rocksalt lead selenide, (110)-plane biaxial strain: +2.4% by r2SCAN → ΔE vs. the undeformed cell 9.724 meV per atom, mean in-plane stress σ$_∥$ (positive = tensile) 2.128 GPa
MgTe (space group R-3m), +2% uniaxial strain along [11-20] by PET-OMat-S+D3(BJ) (machine-learned potential) → ΔE vs. the undeformed cell 1.077 meV per atom, tension-positive uniaxial stress 0.550 GPa
Hf2ZrSnSe8 (space group P3m1), +3.6% shear strain between [11-20] and [0001] by rVV10 → ΔE vs. the undeformed cell 1.017 meV per atom, tangential stress 0.344 GPa
In6PSb5 (space group C222), +4.5% shear strain between [100] and [010] by r2SCAN → ΔE vs. the undeformed cell 6.506 meV per atom, tangential stress 1.383 GPa
monoclinic Mg$_2$ScPd$_2$ intermetallic (space group C2/m, #12), ε_[001] = -0.8%, uniaxial by HSE06 → ΔE vs. the undeformed cell 0.177 meV per atom, tension-positive uniaxial stress -0.283 GPa
tetragonal Ga$_2$AlNP$_2$ (space group I-4m2, #119), ε = +3% along [001], all other strain components zero by PET-OMAD-S+D3(BJ) (machine-learned potential) → ΔE vs. the undeformed cell 6.777 meV per atom, tension-positive uniaxial stress 4.388 GPa
rhombohedral ordered Mg$_{0.5}$Cd$_{0.5}$S (space group R3m, #160), (0001)-plane biaxial strain: +0.75% by r2SCAN → ΔE vs. the undeformed cell 0.756 meV per atom, mean in-plane stress σ$_∥$ (positive = tensile) 0.784 GPa
rhombohedral In$_3$Ga$_2$P$_3$Sb$_2$ (space group R3m, #160), ε_[1-100] = +3%, uniaxial by r2SCAN → ΔE vs. the undeformed cell 5.753 meV per atom, tension-positive uniaxial stress 2.046 GPa
Nb4C2SeSTe2 (space group No. 8), (100) biaxial strain, ε = +1% by r²SCAN+D3(BJ) → ΔE vs. the undeformed cell 3.099 meV per atom, mean in-plane stress σ$_∥$ (positive = tensile) 2.769 GPa
HfTe (space group I41md), +6.75% shear strain between [110] and [001] by HSE06 → ΔE vs. the undeformed cell 18.12 meV per atom, tangential stress 3.878 GPa
1T-PtS2 (space group P-3m1), +0.75% shear strain between [1-100] and [0001] by rev-vdW-DF2 → ΔE vs. the undeformed cell 0.115 meV per atom, tangential stress 0.269 GPa
CsAuF6 (space group R-3), -3% biaxial strain in the (10-10) plane by SevenNet-l3i5 (machine-learned potential) → ΔE vs. the undeformed cell 2.791 meV per atom, mean in-plane stress σ$_∥$ (positive = tensile) -0.781 GPa